{"compound": "interstitial O in a stack of orthorhombic Hf0.5Zr0.5O2 between W(001) electrodes with 6.0 more O per nm²", "system": "1.9 Å from the electrode's outer plane at interface 1, 7.5×10¹³ per cm²", "method": "DFT-r2SCAN", "remark": "one site in one model; the defect moves or rebonds away from this site; not checked against measurements", "formation energy at the electrode's Fermi level (against O2 molecules) [eV]": -4.18}
{"compound": "O_i in a-In-Zn-O (In:Zn = 1:3)", "system": "at a site where it rests at charge 0 as a peroxide ion, with O bonded to Zn at 1.94 Å, In at 2.17 Å, and O bonded to Zn at 1.98 Å, In at 2.24 Å, In at 2.63 Å", "method": "DFT-r2SCAN", "remark": "a learned potential made the glass; not checked against measurements, and a related check on crystals missed; a single hole may be bound too weakly; one site in one model", "transition level below conduction band (0/-1) [eV]": 0.22, "transition level above valence band (0/-1) [eV]": 0.79}
{"compound": "corundum (Al₂O₃)", "system": "Si-for-Al substitution, charge -1, no free-carrier scattering, 1e20 defects/cm³", "method": "PBEsol (partly with r2SCAN force constants) + T-matrix and Boltzmann transport", "remark": "the same calculation in r2SCAN missed its lab check on dopants that give free carriers; the defect's scattering is probably a little low; rough, as a distortion around the defect is nearly unstable", "lattice thermal conductivity at 300 K (perpendicular to c) [W/(m K)]": 23.0, "lattice thermal conductivity at 300 K (along c) [W/(m K)]": 23.5}
{"compound": "monoclinic (P21/c) Hf0.25Zr0.75O2 with Ce on 3.12% of the cation sites", "system": "stress-free, one quasi-random Zr24Hf7CeO64 cell", "method": "DFT-PBEsol", "remark": "not checked against measurements", "mean optical permittivity": 5.30}